LaMgB [Cmcm] by r²SCAN => CIELAB lightness 82, CIE 1976 a* coordinate -1, CIELAB yellow-blue coordinate b* 6, CIELAB chroma C* 6
K2AcNpSe4 [P2/m] by r2SCAN+rVV10 => cell volume per atom 32.2 A^3/atom